r2SCAN predicts that silicon(IV) fluoride (space group No. 217) has a theoretical density of 2.23 g/cm^3, an energy relative to the most stable decomposition products of -3342 meV/atom and a cohesive energy per atom of 5.02 eV atom⁻¹. In the lab, it shows a density of 2.12 g/cm³ (cubic). r2SCAN+rVV10 gives chalcopyrite zinc tin diarsenide a theoretical density of 5.55 g/cm^3, an energy relative to the most stable decomposition products of -96 meV/atom and a cohesive energy per atom of 3.05 eV atom⁻¹. In experiments on it, the density is 5.53 g/cm³ (298 K, pycnometry). optB86b-vdW gives BaAs3 (space group No. 12) a theoretical density of 5.52 g/cm^3 and an electronic DOS g(E_F) of 0.097 per eV per atom. r2SCAN predicts that Cu4MnSe4 (space group P-43m) has a theoretical density of 5.83 g/cm^3, an energy relative to the most stable decomposition products of 49 meV/atom, a cohesive energy per atom of 3.53 eV atom⁻¹ and an electronic DOS g(E_F) of 0.46 per eV per atom. r2SCAN+rVV10 gives Ga2GeO5 (space group No. 14) a theoretical density of 4.99 g/cm^3, an energy relative to the most stable decomposition products of 37 meV/atom and a cohesive energy per atom of 5.06 eV atom⁻¹. In experiments on Ga2GeO5 (Pnnm), the density is 4.98 g/cm³. r2SCAN predicts that Sr6Ni (space group No. 62) has a theoretical density of 2.86 g/cm^3, a cohesive energy per atom of 2.20 eV atom⁻¹ and an electronic DOS g(E_F) of 0.67 per eV per atom. r2SCAN gives Sr3Si2As4 (space group C2/c) a theoretical density of 4.21 g/cm^3, an energy relative to the most stable decomposition products of -55 meV/atom and a cohesive energy per atom of 3.92 eV atom⁻¹. r2SCAN+U predicts that Mg2Mn3O8 (space group No. 12) has a theoretical density of 4.31 g/cm^3 and an energy relative to the most stable decomposition products of 6 meV/atom. r2SCAN gives La4Ge2Bi (space group I-42d) a theoretical density of 6.88 g/cm^3, an energy relative to the most stable decomposition products of 17 meV/atom, a cohesive energy per atom of 4.69 eV atom⁻¹ and an electronic DOS g(E_F) of 0.67 per eV per atom. r2SCAN gives Y5ZrN6 (space group No. 12) a theoretical density of 6.09 g/cm^3, an energy relative to the most stable decomposition products of -10 meV/atom, a cohesive energy per atom of 6.56 eV atom⁻¹ and an electronic DOS g(E_F) of 0.13 per eV per atom. r2SCAN+rVV10 gives Ge2As2Te5 (space group No. 164) a theoretical density of 6.31 g/cm^3, an energy relative to the most stable decomposition products of 30 meV/atom and a cohesive energy per atom of 2.98 eV atom⁻¹. Experiment gives it a density of 6.3 g/cm³ (trigonal, X-ray density). r2SCAN gives HfW7 (space group No. 229) a theoretical density of 18.64 g/cm^3, an energy relative to the most stable decomposition products of 80 meV/atom, a cohesive energy per atom of 7.75 eV atom⁻¹ and an electronic DOS g(E_F) of 0.33 per eV per atom.